First-principles data

| Crystal | System | Functional | Remark | Initial-state Hf 4f core-level shift ΔEB with respect to the perfect crystal for the atom at 3.0 Å from the defect centre [eV] | Initial-state Hf 4f core-level shift ΔEB with respect to the perfect crystal for the atom at 3.2 Å from the defect centre [eV] | Initial-state Hf 4f core-level shift ΔEB with respect to the perfect crystal for the atom at 3.5 Å from the defect centre [eV] | Initial-state chemical shift of the hafnium 4f binding energy, referenced to the perfect host, for the atom with the 3rd highest value among 3 distinct kinds located 3.6 Å from the centre of the defect [eV] | Initial-state Hf 4f core-level binding energy shift relative to the pristine crystal for an atom 3.6 Å from the defect center (2nd highest value among 3 inequivalent site types at that distance) [eV] | Initial-state Hf 4f ΔBE referenced to the defect-free host (1 atom, distance to defect center 3.6 Å, algebraic maximum over 3 nonequivalent sites at that distance) [eV] |
|---|---|---|---|---|---|---|---|---|---|
| baddeleyite-type hafnium oxide | substitutional Au impurity at the Hf site, defect charge of -1 | r2SCAN | such values missed their lab check, which had only other elements | 0.01 | -0.05 | -0.39 | -0.32 | -0.26 | -0.16 |